According to HSE06, TiSiO4 [I41/amd] (temperature: 300) has a HSE06 lattice thermal conductivity κ_lat in the c direction at 300 K from the phonon Boltzmann equation of 6.95 W m⁻¹ K⁻¹.
According to r²SCAN+rVV10, CaSc2Te4 [C2/m] (temperature: 300) has a lattice thermal conductivity along the c axis at 300 K (BTE, r2SCAN) of 3.80 W m⁻¹ K⁻¹.